Simulation summary

According to rSCAN, MoNi (P4/mmm) (+1.6% (001) biaxial strain) has an electronic DOS in a window of about ±0.2 eV centered on the Fermi energy of 0.936 states/eV per atom and a mean Fermi velocity ⟨v_F⟩ of 4.140 10⁵ m/s. At the DFT (r2SCAN) level, simple cubic germanium shows an electronic DOS in a window of about ±0.2 eV centered on the Fermi energy of 0.448 states/eV per atom, a mean Fermi velocity ⟨v_F⟩ of 14.44 10⁵ m/s, an arithmetic mean of the Voigt and Reuss shear moduli of 29.73 GPa, an E_VRH of 79.24 GPa, a second-order elastic constant C11 of 173.5 GPa and a second-order elastic constant C12 of 31.72 GPa. In the lab, Ge (Fd-3m) shows a shear modulus of 54.5 GPa (isotropic aggregate from single-crystal data) and a Young's modulus of 141 GPa (orientation average). At the DFT-PBEsol level, Ti2S (P-3m1) shows an electronic DOS in a window of about ±0.2 eV centered on the Fermi energy of 0.543 states/eV per atom, a mean Fermi velocity ⟨v_F⟩ of 2.212 10⁵ m/s, a Drude ħω_p (rms average over x, y and z) of 2.217 eV, a Drude ħω_p (ab-plane component) of 2.028 eV, a c-axis Drude plasma frequency of 2.554 eV and an orientationally averaged ρλ figure of merit of 28.08 10⁻¹⁶ Ω m². According to LAK, WC-type molybdenum monophosphide (+1.12% [1-100]/[11-20] shear strain) has an electronic DOS in a window of about ±0.2 eV centered on the Fermi energy of 0.373 states/eV per atom, a mean Fermi velocity ⟨v_F⟩ of 6.296 10⁵ m/s, an E(ε) − E(0) of 0.691 meV atom⁻¹ and a shear stress σ_s of 1.353 GPa. At the DFT-PBE level, TaTi3Si4 (Pm) shows an electronic DOS in a window of about ±0.2 eV centered on the Fermi energy of 0.481 states/eV per atom. At the DFT-PBEsol level, Pb2HfTaO6 (P4/mmm) (+1% biaxial strain in the (001) plane) shows an electronic DOS in a window of about ±0.2 eV centered on the Fermi energy of 0.330 states/eV per atom, an E(ε) − E(0) of 3.068 meV atom⁻¹ and a mean in-plane stress σ_∥ (positive = tensile) of 3.861 GPa. According to revPBE, CuZr (Pm-3m) (-1.5% (111) biaxial strain) has an electronic DOS in a window of about ±0.2 eV centered on the Fermi energy of 1.253 states/eV per atom, a mean Fermi velocity ⟨v_F⟩ of 3.053 10⁵ m/s, a spin polarisation of the electronic states near the Fermi level of -9.04 % and a largest atomic spin magnetic moment of 0.292 μ_B. At the rSCAN level, PdNi5Sn2 (Pmm2) (on the lattice of PdAg5Sn2) shows an electronic DOS in a window of about ±0.2 eV centered on the Fermi energy of 0.969 states/eV per atom, a spin polarisation of the electronic states near the Fermi level of -46.70 % and a largest atomic spin magnetic moment of 0.735 μ_B. According to DFT (LDA), TaW7 (P2/m) (uniaxial strain ∥ [001]: -1.5%) has an electronic DOS in a window of about ±0.2 eV centered on the Fermi energy of 0.409 states/eV per atom. At the DFT-PBEsol level, Sn2GeC (P-4m2) (+1% biaxial strain in the (001) plane) (remark: doubtful) shows an electronic DOS in a window of about ±0.2 eV centered on the Fermi energy of 0.156 states/eV per atom. At the DFT (LDA) level, La2Y2Si3 (P-6m2) shows an electronic DOS in a window of about ±0.2 eV centered on the Fermi energy of 0.946 states/eV per atom. According to PW91, Ni4GeSi3 (Pm) has an electronic DOS in a window of about ±0.2 eV centered on the Fermi energy of 0.310 states/eV per atom. According to DFT (r2SCAN), Cs2KAgF6 (Fm-3m) has an electronic DOS in a window of about ±0.2 eV centered on the Fermi energy of 1.046 states/eV per atom. At the DFT-PBEsol level, SnPbGe2 (Pmm2) (+3% [010]/[100] shear strain) shows an electronic DOS in a window of about ±0.2 eV centered on the Fermi energy of 0.194 states/eV per atom, a mean Fermi velocity ⟨v_F⟩ of 5.649 10⁵ m/s, an E(ε) − E(0) of 1.257 meV atom⁻¹ and a shear stress σ_s of 0.443 GPa. At the DFT-PBE level, ZrMoN2 (P-3m1) shows an electronic DOS in a window of about ±0.2 eV centered on the Fermi energy of 0.329 states/eV per atom. According to LDA (VWN), WTaS2Se2 (P-6m2) (+3.38% [11-20]/[0001] shear strain) has an electronic DOS in a window of about ±0.2 eV centered on the Fermi energy of 0.459 states/eV per atom.